Compound & Symmetry & Theory & Result \\
\hline
Co$_{2}$GeS$_{4}$ & Fd$\bar{3}$m & DFT-r2SCAN & reflectivity (450 nm) 31 %; reflectivity (550 nm) 36 %; reflectivity (633 nm) 41 %; reflectivity (650 nm) 40 % \\
Ca$_{2}$NiIr$_{3}$Sb$_{4}$ & P$\bar{4}$m2 & DFT-r2SCAN & N(E$_{F}$) with SOC 0.49 per eV per atom \\
MnSnVCl$_{6}$ & P$\bar{3}$1c & r2SCAN+U+rVV10 & energy separation to the next valence band of the same spin 0.00 eV \\
Mg$_{2}$CdSe$_{3}$ & Cc & r2SCAN+rVV10 shifted to the HSE06 gap & direct absorption edge (α = 1 μm⁻¹) 2.92 eV; computed absorption onset relative to the band gap 0.03 eV; direct absorption edge (α = 10 μm⁻¹) 3.91 eV; α$_{direct}$ at λ = 589 nm 0.00 per μm; photovoltaic efficiency limit of a 0.5 μm film from direct optical transitions 5.5 % \\
C$_{26}$H$_{24}$Cl$_{2}$CoN$_{4}$O$_{8}$ & P$\bar{1}$ & r2SCAN+rVV10 & fully spin-polarised energy range at the top of the valence band 0.21 eV; opposite-spin CBM relative to the overall CBM 0.01 eV \\
Tl$_{2}$CuRhBr$_{6}$ & Fm$\bar{3}$m & DFT-r2SCAN & E$_{g}$ (r2SCAN, no SOC) 0.32 eV \\
Cs2EuP4O12 & I-4 & DFT-r2SCAN & electron DOS effective mass 0.34 m_0; N$_{c}$ at room temperature 5e+18 per cm³; gap to the next-higher conduction band in the same spin channel 1.06 eV; E$_{CBM}$(opposite spin) − E$_{CBM}$ 0.07 eV; hole density-of-states effective mass 26 m_0; 300 K effective density of valence-band states N$_{V}$ 3.4e+21 per cm³ \\
Li$_{2}$Ag$_{4}$P$_{6}$O$_{18}$·2H$_{2}$O & P$\bar{1}$ & DFT-r2SCAN & computed band gap 2.92 eV \\
Mg$_{2}$IrGa$_{3}$ & R$\bar{3}$m & DFT-r2SCAN & bare intraband plasma frequency ħω_p 5.33 eV; smallest eigenvalue of the unscreened plasma frequency tensor 5.13 eV; lowest plasmon excitation energy 15.39 eV; −ε$_{1}$/ε$_{2}$ at 633 nm 0.12; solar absorptance of an opaque sample 39 %; light transmittance τ$_{v}$ of a 10 nm layer 22 % \\
Nb$_{2}$Ni$_{2}$Sn & Cmmm & DFT-r2SCAN & bulk modulus B 172 GPa \\
PdAu2F6 & P-1 & r2SCAN+rVV10 & bulk modulus B 51 GPa \\
W$_{9}$CoAl$_{3}$C$_{3}$ & P6$_{3}$/mmc & DFT-r2SCAN & ⟨q$_{Bader}$⟩(W) 0.23 e; ⟨q$_{Bader}$⟩(Co) -2.17 e; ⟨q$_{Bader}$⟩(Al) 1.83 e; ⟨q$_{Bader}$⟩(C) -1.80 e \\